DFT results

compound; symmetry; case; functional; remark; average electron effective mass [m0]
Te3Cl2; #14; -; LDA; doubtful; 1.26
HgBe5Te6; #8; -; r²SCAN; -; 0.36
Rb2MgZnF6; P4/mmm; -; PBEsol; -; 0.52
InAlS3; P63/mmc; -; PBEsol; -; 0.13
MoS2; -; sheet; LDA; -; 0.45
HgZn3S2Se2; Amm2; -1% biaxial strain in the (010) plane; WC; -; 0.09
thortveitite-type Mg2As2O7; #12; [100] axis strained uniaxially by +2%; PBE; -; 0.39
MgZn2SeTe2; #156; -; revPBE+D3; -; 0.12